When a Cu self-adatom on Cu(100) in the presence of 0.25 ML N is calculated with RPBE (remark: not checked against measurements; the added element's arrangement is assumed), the hopping barrier along the easiest diffusion direction is 0.692 eV. We ran DFT-PBEsol on an isolated Cu adatom on Rh(111) under 3% biaxial tensile strain (remark: not checked against measurements) and found that its hopping barrier along the easiest diffusion direction is 0.121 eV. We ran RPBE on a single Ru adatom on W(110) with Mn in a quarter of its top layer (remark: not checked against measurements; the added element's arrangement is assumed) and found that its hopping barrier along the easiest diffusion direction is 0.822 eV. We ran HSE06//r2SCAN+rVV10 on one Au adatom on Si(111):H (one H on each surface Si) (remark: the same calculation in r2SCAN+rVV10 missed its lab check on barriers; it has partly or wholly broken a bond of the surface) and found that its hopping barrier along the easiest diffusion direction is 0.652 eV. When an isolated Ni adatom on a 1T-HfS2 monolayer is calculated with rev-vdW-DF2 (remark: the same calculation in r2SCAN+rVV10 missed its lab check on barriers), the hopping barrier along the easiest diffusion direction is 0.943 eV. When a single Ru adatom on Ta(110) with Si in a quarter of its top layer is calculated with DFT-PBEsol (remark: not checked against measurements; the added element's arrangement is assumed), the hopping barrier along the easiest diffusion direction is 1.524 eV and the adatom–surface atom exchange barrier, Eex is 0.671 eV. When a single Cu adatom on bare wurtzite ZnO(10-10) is calculated with HSE06//r2SCAN+rVV10 (remark: the same calculation in r2SCAN+rVV10 missed its lab check on barriers), the hopping barrier along the easiest diffusion direction is 0.419 eV and the surface migration energy by the hopping mechanism, second easiest direction is 0.936 eV. We ran r2SCAN+rVV10 on a single Cu adatom on Mo(110) with Ga in a quarter of its top layer (remark: not checked against measurements; the added element's arrangement is assumed) and found that its hopping barrier along the easiest diffusion direction is 0.420 eV and its adatom–surface atom exchange barrier, Eex is 0.949 eV. When a single Ru adatom on one layer of pseudomorphic W on Ru(0001) is calculated with r2SCAN+rVV10 (remark: not checked against measurements; the added element's arrangement is assumed), the hopping barrier along the easiest diffusion direction is 0.389 eV. We ran r2SCAN+rVV10 on an individual Zr atom on an uncovered TiN(100) substrate (remark: this method missed its lab check on barriers; the program warned about an electronic state) and found that its hopping barrier along the easiest diffusion direction is 0.273 eV. We ran DFT-PBEsol on Mo/Pd(100) (single adatom) (remark: the same calculation in r2SCAN+rVV10 missed its lab check on barriers; the adatom is metastable, as it's lower once it enters or rearranges the surface; functionals disagree on its spin) and found that its hopping barrier along the easiest diffusion direction is 1.859 eV and its adatom–surface atom exchange barrier, Eex is 0.160 eV. When B/Ir(111) (single adatom) is calculated with RPBE (remark: the same calculation in r2SCAN+rVV10 missed its lab check on barriers), the hopping barrier along the easiest diffusion direction is 0.576 eV.